CaMgLa4S6 (P2/m) | DFT (r2SCAN) | S–neighbour distance averaged over the 6 closest atoms: 2.885 Å
Pb4Sn2Mg2Te7S (P1) | hybrid DFT (HSE06) | S–neighbour distance averaged over the 6 closest atoms: 2.987 Å
Na2ScSbS4 (P2/m) | DFT-PBEsol | S–neighbour distance averaged over the 6 closest atoms: 2.767 Å
SnGe6SeS4Te2 (Imm2) | DFT (r2SCAN) | S–neighbour distance averaged over the 6 closest atoms: 2.906 Å
Pb8Se5STe2 (F222) | hybrid DFT (HSE06) | S–neighbour distance averaged over the 6 closest atoms: 3.065 Å
Ca2Pb4Te2Se3S (Pmmm) | hybrid DFT (HSE06) | S–neighbour distance averaged over the 6 closest atoms: 3.006 Å
Sn6S5 (C2/m) | DFT (r2SCAN) | S–neighbour distance averaged over the 6 closest atoms: 2.924 Å
Pb8Se3S5 (P2/m) | DFT (r2SCAN) | S–neighbour distance averaged over the 6 closest atoms: 3.011 Å
Zr4SeS3 (C2) | DFT (r2SCAN) | S–neighbour distance averaged over the 6 closest atoms: 2.659 Å | Se–neighbour distance averaged over the 6 closest atoms: 2.690 Å
In6Ga2Te6SeS (P1) | DFT-PBEsol | S–neighbour distance averaged over the 6 closest atoms: 2.816 Å
Sc6GeTe3S2 (C2) | DFT (r2SCAN) | S–neighbour distance averaged over the 6 closest atoms: 2.700 Å | Te–neighbour distance averaged over the 6 closest atoms: 2.939 Å
CaPb2SnS4 (P2/m) | DFT (r2SCAN) | S–neighbour distance averaged over the 6 closest atoms: 2.940 Å
PbSn5S6 (C2/m) | DFT-PBEsol | S–neighbour distance averaged over the 6 closest atoms: 2.884 Å
Pb4Cd2TeSSe4 (C2) | hybrid DFT (HSE06) | S–neighbour distance averaged over the 6 closest atoms: 2.947 Å | Te–neighbour distance averaged over the 6 closest atoms: 3.144 Å
La2YIn3SeS5 (Cm) | hybrid DFT (HSE06) | S–neighbour distance averaged over the 6 closest atoms: 3.066 Å | Se–neighbour distance averaged over the 6 closest atoms: 3.098 Å
Na2LaYTeS3 (Pm) | DFT-PBEsol | S–neighbour distance averaged over the 6 closest atoms: 2.923 Å | Te–neighbour distance averaged over the 6 closest atoms: 3.064 Å